a-In–Ga–Zn–O with cation ratio In:Ga:Zn = 1:3:6, O atom (of those within 4 Å) whose 1s level changes most at interstitial H (charge -1)
functional: HSE06 on r2SCAN geometries
remark: such values missed their lab check; a learned potential made the glass; some sites include a lasting rearrangement of the glass; most sites probably have a lower form
average magnitude of C_Q = e²qQ/h for ¹⁷O across 32 sites: 3.95 MHz
smallest absolute ¹⁷O quadrupole coupling constant C_Q among 32 sites: 1.29 MHz
largest absolute ¹⁷O NQCC (C_Q) of 32 oxygen sites: 5.95 MHz
1σ spread in the magnitude of C_Q(¹⁷O) across 32 sites: 1.24 MHz
mean absolute nuclear quadrupole coupling constant C_Q of oxygen-17 across the 5 sites bonded to 2 gallium and 1 zinc neighbours: 4.88 MHz
mean absolute nuclear quadrupole coupling constant C_Q of oxygen-17 across the 9 sites bonded to 1 gallium and 2 zinc neighbours: 4.73 MHz

regular C-C bond near the interface of SiO2 with the (0001) and (000-1) faces of 4H-SiC (model 4), 1.1 Å into the 4H-SiC from interface 1, the Si face, (0001), of 4H-SiC against SiO2, total charge +1, reaction: among the atoms of C-H-C, a step that breaks C-H and forms C-C and O-H
functional: r2SCAN + harmonic transition-state theory
remark: one path at one site in one model; a more direct path may be much lower; only H's modes are counted; no tunnelling; not checked against measurements
factor by which the forward reaction is faster with hydrogen than with deuterium at 125 °C: 2.8

single H2S molecule on a free-standing h-BN monolayer containing a ten-atom hole of two fused rings, with one H on each of its 8 rim atoms, TS for traversing the defect, its two faces distinct once relaxed, one named upper by convention
functional: r2SCAN+rVV10
remark: within the noise
harmonic wavenumber of guest mode 8 in descending order of frequency (sheet held fixed): 87 cm⁻¹
imaginary frequency νi of the reaction-coordinate mode (fixed membrane): 76 cm⁻¹

the gas-phase ligand exchange Al(CH3)2Cl + SiH(CH3)3 → AlH(CH3)Cl + Si(CH3)4
functional: transition-state theory with Eckart tunneling on r2SCAN-D4//ωB97X-D3(BJ)
remark: not checked against measurements
log₁₀ of the second-order rate constant (cm³ molecule⁻¹ s⁻¹) in the infinite-pressure limit at 100 °C: -27.6
log₁₀ of the second-order rate constant (cm³ molecule⁻¹ s⁻¹) in the infinite-pressure limit at 200 °C: -25.0
log₁₀ of the second-order rate constant (cm³ molecule⁻¹ s⁻¹) in the infinite-pressure limit at 300 °C: -23.3
log₁₀ of the second-order rate constant (cm³ molecule⁻¹ s⁻¹) in the infinite-pressure limit at 400 °C: -22.1